In2Mg2O5 (P-3m1, #164) was studied in DFT-LDA, where its m_e* equals 0.26 m₀.

Cs3TaSe4 (I-42m, #121) (pressurized to 1.5 GPa) was studied in optB88-vdW, where its m_e* equals 0.73 m₀.

Within GLLB-SC, wurtzite GaP (P63mc) is found to have a m_e* of 0.19 m₀. Experimentally, GaP (F-43m) has an electron mass of 0.25 m_e (n-type, cyclotron mass, B along [100], pulsed-field cyclotron resonance).

bismuth(III) selenide (P31c, #159) ((10-10) in-plane biaxial strain of +2%) was studied in DFT (PBEsol), where its m_e* equals 0.25 m₀. Measurements on unstrained Bi2Se3 (R-3m) find an electron mass of 0.155 m_e.

massicot (lead monoxide) (pressurized to 2 GPa) was studied in r²SCAN+rVV10, where its m_e* equals 0.29 m₀.

Mg2C3 (Pnnm) (-1% biaxial strain in the (001) plane) was studied in DFT (PBEsol), where its m_e* equals 0.45 m₀.

CsNa2Bi (Fm-3m, #225) (at the lattice parameters of CsNa2Sb) was studied in OFR2, where its m_e* equals 0.07 m₀.

Be2SSe (I-42d) (-3% biaxial strain in the (100) plane, other dimensions held) was studied in DFT (PBEsol) (remark: doubtful), where its m_e* equals 0.34 m₀.